Calculated properties

* orthorhombic silicon diphosphide (#55), +1.5% [010]/[001] shear strain: r2SCAN+D3(BJ) electron effective mass m* 0.32 m_0
* trigonal Se1 Te2 Zn3 (#156), biaxial ε∥ = +2%, (0001) plane: PBEsol electron effective mass m* 0.09 m_0
* rhombohedral Mg4 O7 Zn3 (#166), R-3m ordered phase, 43% dissimilar pairs: PBE electron effective mass m* 0.28 m_0
* trigonal lanthanum scandate (#156), under 4 GPa: r2SCAN electron effective mass m* 1.05 m_0